Calculated properties

intermetallic VMnAl2 [F-43m], (110) slab, 8.3 Å thick film / r²SCAN (remark: doubtful) / magnetic moment: 0.2 μ_B/atom
intermetallic Ta4Co3 [P6/mmm] / LDA / average DOS within approximately ±0.4 eV of the Fermi level: 1.078 states/eV per atom
strontium magnesium nitride (Sr6Mg2N) [Fm-3m], Sr_i× center, 36-atom cell, μ_i = μ_i(pure element) / r2SCAN+SOC / defect formation energy: 2.3 eV
Al2S2Se [I41md], V_Al× center, 40-atom cell, μ_i = μ_i(pure element) / r²SCAN / defect formation energy: 4.9 eV